Ag2Br8Sr3 (C2/m) | r2SCAN + SOC | r²SCAN bandgap including SOC: 3.25 eV
AuNaO (I4/mmm) | r2SCAN + SOC | r²SCAN bandgap including SOC: 1.49 eV
ordered In0.125Ga0.875Sb (F-43m) | r2SCAN + SOC | r²SCAN bandgap including SOC: 0.06 eV
MgGa2Te4 (P-42m) | r2SCAN + SOC | r²SCAN bandgap including SOC: 0.86 eV